{"formula": "V_Ti in a-Ti₄₂Si₈N₅₀", "case": "average over sites", "xc": "PBEsol on r²SCAN geometries", "remark": "not checked against measurements; a learned potential made the glass; other atoms move most in some hops; sites were chosen for an easy hop of the host's atom", "barrier for a neighbouring Ti atom to hop in [eV]": 1.04}